- AuNSc2 (space group Cmcm): DFT (r2SCAN) electric field gradient Vzz at Au 20.7 ×10²¹ V/m², gold electric field gradient (EFG) asymmetry parameter 0.29, magnitude of the Au quadrupole coupling constant 274 MHz, highest-frequency Au NQR line 139 MHz
- Ga3IrLa3Pt2 (space group P-62m), Mössbauer hyperfine parameters of 193Ir: DFT (r2SCAN) ΔEQ(Ir) -3.21 mm/s, electric field gradient Vzz at Ir -20.8 ×10²¹ V/m², iridium electric field gradient (EFG) asymmetry parameter 0.00
- Sb(0001) on Pb-ended PbTiO3(100) (tetragonal perovskite structure): r2SCAN+rVV10 equilibrium interface separation deq 3.40 Å
- GePtV2 (space group P4/mmm): DFT (r2SCAN) energy of the lowest competing magnetic order relative to the lowest altermagnetic order 4.1 meV per magnetic atom
- AuGe2In3Sr3 (space group P-62m): DFT (r2SCAN) electric field gradient Vzz at Au -2.16 ×10²¹ V/m², gold electric field gradient (EFG) asymmetry parameter 0.00
- In3CrF6 (space group P4/mnc): r2SCAN with spin–orbit coupling local orbital moment on Cr for spin quantisation along the c axis -0.025 μ_B, orbital moment per Cr atom (M ∥ a) -0.025 μ_B
- HgPd6V (space group P4/mmm): DFT (r2SCAN) electric field gradient Vzz at Hg 5.38 ×10²¹ V/m², mercury electric field gradient (EFG) asymmetry parameter 0.00
- MgRh6P4 (space group P-6m2): DFT (r2SCAN) position of the lowest plasmon resonance 20.78 eV, spectral width of the hyperbolic regime 0.00 eV